a free-standing (101) film of 2 cation layers cut from tetragonal (P42/nmc) HfO2, indexed on a 3.6 × 3.6 × 5.2 Å cell, with 4 H2O taken up on each face per 45 Å² cell
functional: r2SCAN+rVV10
remark: not checked against measurements; it may have no barrier to the lower form; sensitive to the arrangement of H; only metastable
magnitude of the vacuum-level offset between the two faces: 0.00 eV
IP − IP_bare (each from the bulk valence band edge and averaged over both faces): -1.85 eV

freestanding (010)-oriented monoclinic ZrO2 (P21/c) thin film with a thickness of 6 cation layers, 27 Å² surface cell, 1 HF added to each of the top and bottom faces
functional: LDA on r2SCAN+rVV10 geometries
remark: not checked against measurements; sensitive to the arrangement of H
magnitude of the vacuum-level offset between the two faces: 0.00 eV